Simulation summary

r2SCAN predicts that Ru3Ir7 [C2/m] has a mass density of 19.59 g/cm3, an energy above the lowest-energy combination of other phases of 4 meV atom⁻¹, a crystal binding energy relative to isolated atoms of 6.89 eV per atom and a DOS(EF) of 0.82 per eV per atom.
PBEsol predicts that Mo3Si4 [I4/mmm] has a magnetic moment per atom of 0.0 Bohr magnetons per atom.